DFT results

r²SCAN gives TiZn2Sb (I-4m2) (on the lattice of ZrZn2Sb) a resistivity times mean free path, ρλ (in the basal plane) of 15.13 10⁻¹⁶ Ω m² and a resistivity times mean free path, ρλ (along c) of 23.24 10⁻¹⁶ Ω m². r²SCAN gives AuPd (P3m1) a resistivity times mean free path, ρλ (in the basal plane) of 8.034 10⁻¹⁶ Ω m² and a resistivity times mean free path, ρλ (along c) of 17.19 10⁻¹⁶ Ω m². r²SCAN gives HfZrMo2 (P4/mmm) (in the unit cell of HfTaMo2) a resistivity times mean free path, ρλ (in the basal plane) of 4.287 10⁻¹⁶ Ω m² and a resistivity times mean free path, ρλ (along c) of 4.194 10⁻¹⁶ Ω m². rMS-RPBEl predicts that Pt2Si (I4/mmm) (+2% uniaxial strain along [001]) has a resistivity times mean free path, ρλ (in the basal plane) of 17.09 10⁻¹⁶ Ω m², a resistivity times mean free path, ρλ (along c) of 6.413 10⁻¹⁶ Ω m², an energy relative to the unstrained cell of 3.507 meV/atom and a uniaxial stress, positive in tension of 3.475 GPa.